Simulation summary

Within r2SCAN on r2SCAN+rVV10 geometries, a C atom (bonded to 3 H and C) of intact adsorbed EtOH on bare (111)-oriented copper surface (coverage 1.14 per nm²) is found to have a ground-state partial charge on C from Bader analysis of -0.03 e.